Simulation summary

compound & theory & remark & contact angle [deg] \\
\hline
NiAl(110) on LaOBr(001) (matlockite structure) & r2SCAN+rVV10 & this method failed a lab check: a work of adhesion's change between two substrates & 153 \\